First-principles data

With rVV10, we obtain for BiTeI [P63mc] a hole effective mass (harmonic mean over directions) of 0.701 m_0.
Calculations on ordered TiGa0.5Al0.5(110) [Pmmm] (d_slab = 6.9 Å) with GGA-PBEsol yield an electronic DOS in a window of about ±0.2 eV centered on the Fermi energy of 1.167 states/eV per atom.
With MEAM (force field), we obtain for the (100) surface of CoFe [Cmmm] (5.6 Å film) a specific surface energy of 2.45 J/m2.
With GGA-PBEsol, we obtain for Zr substituting for Y (6-fold site) in Y4As2S3 [P-6m2] (1 in 12) a substitution energy of 1.19 eV.
Calculations on a sheet of CdNiCl4 [C2/m] (2 layers) with rVV10 yield a largest local spin magnetic moment μ_spin of 1.475 μB.
Calculations on PtNiSi2 [Pmc21] with r²SCAN yield a mean atomic volume of 13.5 Å³ per atom.
Calculations on a sheet of ordered InSe0.75S0.25 [C2/m] (1-layer-thick film) with PBEsol+D3 (remark: doubtful) yield an E_vac − E_VBM of 6.04 eV.
With WC, we obtain for WC-type TaN(11-20) (d_slab = 10.2 Å) a work function Φ of 4.48 eV. When TaN (phase not stated) is measured, the work function is 4.3 eV (film, approximate, gate metal).